First-principles data

W5Mo (Cmmm), (010) surface, 9.0 Å film / PBE (remark: doubtful) / density of states within about 0.2 eV of the Fermi level: 0.834 states/eV per atom
ZrV2N3 (P-3m1), (10-10) surface, 5.2 Å film / vdW-DF2 / density of states within about 0.2 eV of the Fermi level: 0.510 states/eV per atom
TiW₇ (Cmmm), (010) face, film thickness 11.2 Å / r2SCAN / density of states within about 0.2 eV of the Fermi level: 0.767 states/eV per atom
Ni₂GeSi (Pmc2₁), (010) face, film thickness 16.9 Å / r2SCAN / density of states within about 0.2 eV of the Fermi level: 0.406 states/eV per atom
anti-CdI2-type ditantalum carbide, (101̄0) face, film thickness 8.0 Å / PBEsol / density of states within about 0.2 eV of the Fermi level: 0.824 states/eV per atom
PtNiSi₂ (Pmc2₁), (010) face, film thickness 5.8 Å / AM05 / density of states within about 0.2 eV of the Fermi level: 0.632 states/eV per atom
GaSb (I-4m2), (100) surface, 8.3 Å film / PBE / density of states within about 0.2 eV of the Fermi level: 0.386 states/eV per atom
CaCo₂P₂ (I4/mmm), (100) face, film thickness 5.7 Å / r2SCAN / density of states within about 0.2 eV of the Fermi level: 0.462 states/eV per atom / largest spin moment on one atom: 0.001 μB
YNi₂Si₂ (I4/mmm), (100) face, film thickness 7.9 Å / PW91 / density of states within about 0.2 eV of the Fermi level: 0.685 states/eV per atom
RuIrNiCu (Pmm2), (110) face, film thickness 8.7 Å / PW91 / density of states within about 0.2 eV of the Fermi level: 1.158 states/eV per atom
GaAl (C2/m), (100) face, film thickness 9.5 Å / r2SCAN (remark: doubtful) / density of states within about 0.2 eV of the Fermi level: 0.436 states/eV per atom
TiSi (Cmmm), (010) surface, 4.1 Å film / PBE / density of states within about 0.2 eV of the Fermi level: 0.508 states/eV per atom
CoCu (P6̄m2), (112̄0) face, film thickness 8.6 Å / RPBE / density of states within about 0.2 eV of the Fermi level: 0.996 states/eV per atom / spin polarisation near the Fermi level: -64.56 % / largest spin moment on one atom: 1.830 μB
FeB-type hafnium monosilicide / LDA / density of states within about 0.2 eV of the Fermi level: 0.235 states/eV per atom
BaSr4 (R-3m), (0001) surface, 17.2 Å film / PBEsol / density of states within about 0.2 eV of the Fermi level: 1.636 states/eV per atom
Au (Im-3m), (111) surface, 17.8 Å film / PBEsol / density of states within about 0.2 eV of the Fermi level: 0.305 states/eV per atom
CoNiCu (P3m1), (112̄0) face, film thickness 3.7 Å / PBEsol / density of states within about 0.2 eV of the Fermi level: 1.322 states/eV per atom / spin polarisation near the Fermi level: -71.95 % / largest spin moment on one atom: 1.894 μB
MnNi3, (111) film, about 8 Å thick, with Pd for the outermost Ni / WC / density of states within about 0.2 eV of the Fermi level: 1.045 states/eV per atom / spin polarisation near the Fermi level: -17.86 % / largest spin moment on one atom: 3.682 μB
awaruite (Ni₃Fe), (111) face, film thickness 8.1 Å / PBEsol / density of states within about 0.2 eV of the Fermi level: 0.850 states/eV per atom / largest spin moment on one atom: 2.900 μB
NiCuAl₂ (P4/mmm), (110) face, film thickness 8.3 Å / r2SCAN / density of states within about 0.2 eV of the Fermi level: 0.363 states/eV per atom
TaNbN₂ (P6̄m2), (112̄0) face, film thickness 7.3 Å / PBEsol / density of states within about 0.2 eV of the Fermi level: 0.512 states/eV per atom
ZrSi2 (Fddd) / PBEsol / density of states within about 0.2 eV of the Fermi level: 0.341 states/eV per atom
Fe, (110) film, about 11 Å thick, with Ir for the outermost Fe / r2SCAN (remark: doubtful) / density of states within about 0.2 eV of the Fermi level: 0.925 states/eV per atom / largest spin moment on one atom: 2.597 μB
osbornite (titanium(III) nitride) / PBE / density of states within about 0.2 eV of the Fermi level: 0.410 states/eV per atom / mean Fermi velocity: 7.175 10⁵ m/s